Within PET-OMat-S (machine-learned potential), monoclinic Zr₂TaMoC₄ (C2/m, #12) is found to have a bulk modulus of 267 GPa. An ultrathin sheet of ordered In₀.₅Ga₀.₅Te was studied in HSE06, where its ionization potential equals 5.78 eV.